Simulation summary

| compound | symmetry | system | functional | result | measured |
|---|---|---|---|---|---|
| TaV2W2Si10 | P6222 | - | r2SCAN | density 7.77 g/cm³; energy above competing phases 34 meV/atom; cohesive energy 5.70 eV/atom; states at Fermi level 0.37 per eV per atom | - |
| CaBi2Te4 | R-3m, No. 166 | - | r2SCAN+rVV10 | density 6.67 g/cm³; energy above competing phases 23 meV/atom; cohesive energy 3.19 eV/atom | - |
| ScWO4 | P2/c, No. 13 | - | r2SCAN+U | density 7.08 g/cm³; energy above competing phases 35 meV/atom | - |
| Li2Ni2C | P4/mmm, No. 123 | - | r2SCAN | density 4.33 g/cm³; energy above competing phases 30 meV/atom; cohesive energy 4.07 eV/atom; states at Fermi level 0.37 per eV per atom | - |
| FeAl5 | I4/mcm, No. 140 | - | r2SCAN | density 3.37 g/cm³; energy above competing phases 53 meV/atom; cohesive energy 3.87 eV/atom; states at Fermi level 0.32 per eV per atom | - |
| Ti4Cd3 | I4/mmm | - | r2SCAN | density 6.78 g/cm³; energy above competing phases 2 meV/atom; cohesive energy 3.21 eV/atom; states at Fermi level 0.58 per eV per atom | - |
| Bi3Sb2Te2 | C2/m, No. 12 | - | r2SCAN+rVV10 | density 7.92 g/cm³; energy above competing phases 99 meV/atom; cohesive energy 2.64 eV/atom; states at Fermi level 0.46 per eV per atom | - |
| ordered Zr0.75Ti0.25N | Pm-3m, No. 221 | - | r2SCAN | density 6.80 g/cm³; energy above competing phases 63 meV/atom; cohesive energy 7.00 eV/atom; states at Fermi level 0.37 per eV per atom | - |
| CaNi2(O2)(PO4)2 | Fddd | - | r2SCAN+U | density 3.85 g/cm³; energy above competing phases 53 meV/atom; states at Fermi level 0.25 per eV per atom | - |
| Sr2Pd2Ge | Fdd2, No. 43 | - | r2SCAN+rVV10 | density 6.51 g/cm³; energy above competing phases -41 meV/atom; cohesive energy 4.11 eV/atom; states at Fermi level 0.10 per eV per atom | - |
| BaPd2In3 | Cmcm, No. 63 | - | r2SCAN | density 7.94 g/cm³; energy above competing phases 9 meV/atom; cohesive energy 3.54 eV/atom; states at Fermi level 0.50 per eV per atom | - |
| Pd4As | P-421c, No. 114 | - | r2SCAN | density 10.74 g/cm³; energy above competing phases 11 meV/atom; cohesive energy 4.15 eV/atom; states at Fermi level 0.51 per eV per atom | - |
| Ni3ZnC | Pm-3m, No. 221 | - | PBEsol | density 8.18 g/cm³; energy above competing phases 104 meV/atom; states at Fermi level 0.95 per eV per atom | - |
| In2S3 | Fddd, No. 70 | - | r2SCAN+rVV10 | density 4.78 g/cm³; cohesive energy 3.65 eV/atom | In2S3 (I41/amd): cohesive energy = 3.45 eV per atom (heats of formation); In2S3 (β, I41/amd): density = 4.63 g/cm³ (300 K) |
| Sr2ZnSbP | Cmc21 | - | r2SCAN+rVV10 | density 4.54 g/cm³; energy above competing phases -2 meV/atom; cohesive energy 3.45 eV/atom | - |
| Fe4Si | I4/m, No. 87 | spin-unpolarized | r2SCAN | density 8.21 g/cm³; cohesive energy 4.30 eV/atom; states at Fermi level 1.856 per eV per atom | - |
| Sr2Ga3Sn | P3m1, No. 156 | - | r2SCAN | density 5.12 g/cm³; energy above competing phases 19 meV/atom; cohesive energy 3.17 eV/atom; states at Fermi level 0.25 per eV per atom | - |
| Zr2CuGeSi3 | Cmcm | - | r2SCAN | density 5.86 g/cm³; energy above competing phases 14 meV/atom; cohesive energy 5.32 eV/atom; states at Fermi level 0.27 per eV per atom | - |
| Ti2Bi | I4/mmm, No. 139 | - | r2SCAN+rVV10 | density 8.26 g/cm³; energy above competing phases 21 meV/atom; cohesive energy 4.37 eV/atom; states at Fermi level 0.48 per eV per atom | - |
| La2Cu5Ge3 | Ibam, No. 72 | - | r2SCAN | density 7.58 g/cm³; energy above competing phases 51 meV/atom; cohesive energy 4.37 eV/atom; states at Fermi level 0.48 per eV per atom | - |
| Ba3In2P4 | C2/c | - | r2SCAN+rVV10 | density 4.72 g/cm³; energy above competing phases -24 meV/atom; cohesive energy 3.93 eV/atom | - |
| PrSbTe | P4/nmm, No. 129 | - | r2SCAN+rVV10 | density 7.14 g/cm³; energy above competing phases -109 meV/atom; states at Fermi level 0.19 per eV per atom | - |
| Zr2Mn3Ir | P63/mmc, No. 194 | - | r2SCAN | density 9.09 g/cm³; energy above competing phases 20 meV/atom; cohesive energy 5.15 eV/atom; states at Fermi level 0.72 per eV per atom | - |
| SrLaCuSi3 | Cmmm, No. 65 | - | r2SCAN | density 4.73 g/cm³; energy above competing phases 18 meV/atom; cohesive energy 4.60 eV/atom; states at Fermi level 0.41 per eV per atom | - |